Calculated properties

Task: estimate the r2SCAN+rVV10 result for the band of the antisymmetric Si-O stretch of O bonded to two Si (one mode per cell) at the reacting site before the step O-SiMe3* + MgCp2 → O-Mg(C5H5)* + Si(C5H5)Me3 (earlier: SiMe3(NMe2) binds at O-H and loses NMe2 as HNMe2) on (101) surface of α-cristobalite SiO$_{2}$ with 4.9 Q³ silanols/nm² (1.6 nm² supercell) (remark: such values missed their lab check in r2SCAN+rVV10).
Answer: ω$_{harm}$ 1085 cm⁻¹ and harmonic frequency ω of the deuterated analog (D for H) 1085 cm⁻¹